According to DFT-LDA, a (0 0 1)-oriented CrNi$_2$ surface [I4/mmm] (16.0 Å thin film) has a work function Φ of 4.34 eV.